| Crystal | Symmetry | Functional | Energy separation between the two highest valence bands [eV] |
|---|---|---|---|
| Na2PdTeO6 | P-31c | r2SCAN meta-GGA | 0.00 |
| 1:2 ordered perovskite Ba3CaNb2O9 | - | r2SCAN meta-GGA | 0.00 |